Formula, Symmetry, Method, Magnetic moment [Bohr magnetons per atom]
TiMoNi4Ag2, P-4m2, HSE, 0.5